Calculated properties

- LiNbS$_3$ (No. 161): r2SCAN0 theoretical direct gap E$_g$,dir 2.524 eV